[r2SCAN+rVV10] a free-standing (110) film of 4 cation layers cut from α-PbO2-type (Pbcn) GeO2, indexed on a 4.3 × 5.3 × 4.8 Å cell, with 3 H2O taken up on each face per 33 Å² cell (remark: not checked against measurements): bond length averaged over cation layer 1 as counted from each of the two surfaces = 1.889 angstrom, bond length averaged over cation layer 2 as counted from each of the two surfaces = 1.890 angstrom